Compound & Case & Theory & Remark & ¹¹⁵In C_Q [MHz] & EFG asymmetry parameter η \\
\hline
amorphous In-Ga oxide (In:Ga = 1:5) & In atom (bonded to 5 O; 3.42 Å from the defect) at interstitial H (charge -1; as H on metal; nearest metals Ga at 1.5 Å, Ga at 2.3 Å, Ga at 2.9 Å, Ga at 3.3 Å and In at 3.4 Å) & r2SCAN meta-GGA & such values missed their lab check, which had only other elements; a learned potential made the glass; usually not the lowest form at this charge & 261 & 0.65 \\